When a ferroelectric o-phase (Pca21) HfO2 (001) layer between two grounded W (110) contacts (8 cation planes thick, bcc W strained to fit the film, abrupt single-domain model, polarization counted from cubic fluorite, with 1/2 O added and 1/2 H added for each outermost cation at its top interface, polarized away from the top interface) is calculated with HSE06 band edges on the r2SCAN+rVV10 line-up (remark: this method missed its lab check), the electron SBH at the interface on the tail side of the polarization vector is 2.48 eV, the electron injection barrier at the electrode to which the polarization points is 2.79 eV, the p-type Schottky barrier with polarisation pointing away from the interface is 3.66 eV and the depth of the valence-band maximum below the electrode Fermi level (P toward the interface) is 3.35 eV.